First-principles data

Within r²SCAN+rVV10, substitutional Ba on the Sr site (BaSr) in Sr2PdCuAs2 (P-6m2, hexagonal) (site fraction 1/8) (remark: doubtful) is found to have a near-Fermi-level density of states (DOS, window half-width ≈ 0.4 eV) of 0.265 states/eV per atom.
Within vdW-DF3-opt1, Ba6RhSb2 (P31m) is found to have a near-Fermi-level density of states (DOS, window half-width ≈ 0.4 eV) of 0.847 states/eV per atom.
Within vdW-DF3-opt2, HfTaTe2Se2 (P2/m, monoclinic) is found to have a near-Fermi-level density of states (DOS, window half-width ≈ 0.4 eV) of 0.444 states/eV per atom.
SrHf14Si9 (Cm, monoclinic) (near configuration) was studied in r2SCAN, where its near-Fermi-level density of states (DOS, window half-width ≈ 0.4 eV) equals 0.486 states/eV per atom.